Simulation summary

Cu₂HfSe₃ (P2₁/m, no. 11), sheet, 2-layer slab by vdW-DF-C09 → ionization energy 5.00 eV
IrAg2Zn5 (C2/m), Fe substituting for Ir, 1 in 4 by r²SCAN → density of states within about 0.4 eV of the Fermi level 0.287 states/eV per atom, spin polarisation near the Fermi level -1.78 %, largest spin moment on one atom 2.722 μB
CaCu₄Zn₂ (I4/mmm, no. 139), (101) surface, 3.9 Å slab by GGA-PBEsol (remark: doubtful: the k-mesh, or the interpolation on it, may be too coarse) → density of states within about 0.2 eV of the Fermi level 0.351 states/eV per atom
CsCrVCl6 (P312), (11-20) surface, 9.3 Å film by r²SCAN → ionization energy 5.23 eV
PdAg₄Sn (C2/m, no. 12) by r²SCAN → density of states within about 0.2 eV of the Fermi level 0.298 states/eV per atom
La3Y2ScTe6 (C2/m), neutral Sc-on-Y antisite, 36-atom cell by HSE06 → density of states within about 0.4 eV of the Fermi level 0.550 states/eV per atom
RuCu₈ (I4/mmm, no. 139) by GGA-PBEsol → bulk modulus 182 GPa
PtInF₆ (P1̄, no. 2), neutral vacancy on the F sublattice (V_F) (site 1 of 3), supercell size: 32 atoms by HSE06 (remark: doubtful: the average over energy may be far from the value at the Fermi level itself, and can even change the other way) → density of states within about 0.4 eV of the Fermi level 0.110 states/eV per atom
Ba₃PtO₄ (I4/mmm, no. 139), neutral vacancy on the Pt sublattice (V_Pt), 32-atom host supercell, chemical potentials taken from the elemental phases by mBEEF (remark: doubtful: it includes the strain energy of another functional's geometry) → formation energy 1.46 eV
Cs2PtF4Cl2 (I4/mmm), (100) surface, 10.4 Å film by HSE12 → computed smallest direct gap 4.161 eV
Ta₂VC₂, (11-20) film, around 9 Å in thickness, indices relative to the ordered structure's axes, outermost Ta exchanged for Nb by HSE06 (remark: doubtful: the cells may be in different spin or electronic states, so their differences needn't come from the stated change) → work function 3.47 eV
ZrVN₂ (P4/mmm, no. 123) by SCAN → density of states within about 0.4 eV of the Fermi level 0.398 states/eV per atom, spin polarisation near the Fermi level 53.37 %, largest spin moment on one atom 1.949 μB, energy of mixing from ZrN and VN in the Fm-3m structure 6.651 meV/atom
Mg₂ScSn₃ (Cmmm, no. 65), (010) surface, 7.1 Å slab by r2SCAN+D3(BJ)-ATM → computed band gap 0.00 eV
MgAg₃ZnGa (P2₁/m, no. 11), (100) surface, 7.4 Å slab by HSE06 (remark: doubtful) → density of states within about 0.2 eV of the Fermi level 0.406 states/eV per atom
SrBiO2Br (P21/m), (110) surface, 10.8 Å film by LDA → ionization energy 6.26 eV
BiInMn₂O₆ (R3, no. 146), substitutional Sb impurity at the Bi site (Sb_Bi), 1 out of 4 by r²SCAN → net spin moment of the cell 34 μB, largest spin moment on one atom 4.200 μB